DFT results

With r2SCAN-D4//ωB97X-D3(BJ), we obtain for the gas-phase dissociative electron attachment e⁻ + Ti(NMe2)3(O2CH) → Ti(NMe2)3 + O2CH⁻ (remark: not checked against measurements) a thermochemical reaction threshold ΔE(0 K) of 1.70 eV.
Calculations on the etch step (*N)3Si(NH2) + HF(g) → (*N)3SiF + NH3(g) (HF replacing NH2, with a neighbouring group of the surface as the proton's relay) on amorphous Si3N4 slab bearing 4.3 NH2 and 4.3 NH per square nanometer of surface (surface Si with pre-reaction bonds to N of 1.73, 1.73, 1.79 and 1.79 Å, of which the 1.73 Å one breaks, lateral cell area 1.16 nm²) with r2SCAN+rVV10 (remark: not checked against measurements; one patch of a glass that a learned potential made; one site of one small amorphous model; the surface is metastable, as it has a lower form) yield a pre-reaction adsorption energy (negative = favorable) of -1.01 eV.
With RPBE//rev-vdW-DF2, we obtain for Al(CH3)3* dissociation into Al(CH3)2* and CH3* on Br-precovered Mo(321) (6.3 Br/nm²) (1.11 nm² of surface per periodic cell) (remark: an adsorbed state may be short-lived; the reactant is unbound in this method, so this means little) a reaction barrier measured from the adsorbed reactant of 0.06 eV.
Calculations on the point defect W_i in m-hafnium oxide (charge +4, atom: Hf with 7 O at 2.01 to 2.34 Å and 1 W at 2.51 Å, 2.5 Å from the defect) with r2SCAN ΔSCF (remark: such values missed their lab check, which had only other elements; the ground state's spin is unsure; the frozen core may make Hf's shifts 10 to 20% too large) yield a Hf 4f core-level binding energy shift from the defect-free crystal of -0.19 eV, a Hf 4f BE shift due to initial-state effects, relative to the perfect lattice of 0.16 eV and a screening contribution to the Hf 4f binding-energy shift with respect to the pristine crystal of -0.35 eV.
With r2SCAN+rVV10, we obtain for polar orthorhombic (Pca21) ZrO2 with Sn on 6.25% of the cation sites (ε_biax = +2%, (001) film, one Zr30Sn2O64 SQS, monodomain, axes: 1 long, 3 along P (P = 0 in fluorite)) (remark: not checked against measurements) an elastic constant C11 of 212 GPa, an elastic constant C22 of 352 GPa, an elastic constant C33 of 341 GPa, an elastic constant C23 of 105 GPa, an elastic constant C13 of 54 GPa and an elastic constant C12 of 58 GPa.
With PBE0-D3(BJ)//ωB97X-D3(BJ), we obtain for the gas-phase dissociative electron attachment e⁻ + CoCp(CO)(thf) → CoCp(thf)⁻ (as loosely held pieces) + CO (thf: tetrahydrofuran) (remark: not checked against measurements; a ground state's spin is unsure) a thermochemical reaction threshold ΔE(0 K) of 1.63 eV.
With rev-vdW-DF2 with HSE06 band edges, we obtain for the point defect Sn_Al in ordered AlSb0.125As0.875 [No. 216] (ordered alloy, 16e Wyckoff site, 4-fold As coordination, average bond length 2.48 Å, chemical potentials of the pure elements) (remark: not checked against measurements) a midgap formation energy of 1.17 eV and a favored charge state for the Fermi level at the gap center of 1 e.
Calculations on BH2 on acac-precovered Ir(211) (1.6 acac/nm²) (1.82 nm² cell, acac: acetylacetonate) with rev-vdW-DF2 (remark: the layer rearranges into a lower form than its reference; an adsorbed state may be short-lived; the search may have missed a lower arrangement of the layer) yield a minimum bond length from adsorbed-species boron to surface iridium of 2.05 angstrom, a minimum bond length from adsorbed-species hydrogen to surface iridium of 1.79 angstrom and a maximum B-H bond length within the adsorbate of 1.37 angstrom.